Simulation summary

According to PET-OMAD-S+D3(BJ) (machine-learned potential), Mg4AsCl5 (P-62m) has an arithmetic mean of the Voigt and Reuss shear moduli of 12.02 GPa, a modulus of elasticity (Hill average) of 32.66 GPa, an elastic constant C11 of 50.87 GPa, an elastic constant C12 of 43.35 GPa, an elastic constant C13 of 14.11 GPa and an elastic constant C33 of 104.3 GPa.

According to r²SCAN, a Ga3PSb2(100) slab (Imm2) (4.2 Å slab) has a conduction band minimum below the vacuum level of 3.76 eV.

According to r²SCAN+D3(BJ), ZrSnS2Se2 (P2/m) (remark: doubtful) has a near-Fermi-level density of states (DOS, window half-width ≈ 0.4 eV) of 0.092 states/eV per atom.

According to r²SCAN, ordered SnSi1.5Ge0.5N4 (Pm) has an average distance from Ge to its 4 nearest neighbors of 1.882 angstrom and an average distance from Si to its 4 nearest neighbors of 1.768 angstrom.